B6Mg3Ni19Pt (space group Imm2)
functional: PBEsol
lattice constant a: 7.442 Å
b lattice parameter: 10.45 Å
unit-cell edge length c: 7.480 Å

LiF (lithium fluoride) (space group Fm-3m)
functional: HSE06
computed width of the largest electronic gap close to EF: 11.69 eV
computed E_gap (HOMO-LUMO): 11.69 eV
experiment: band gap 13.6 eV (direct, at zone centre)

LiSrSb (space group Pnma), (010) surface, 7.1 Å film
functional: PBEsol
E_vac − E_CBM: 2.14 eV

Al3InN4 (space group Pm-3m), neutral Al vacancy, 32-atom cell, from the pure elements
functional: revPBE+D3(BJ)
remark: doubtful: it includes the strain energy of another functional's geometry
E_form: 5.45 eV